Calculated properties

compound  symmetry  theory  centroid of the occupied platinum d states [eV]
Pt2BeSi  Pmn21  r2SCAN meta-GGA  -4.09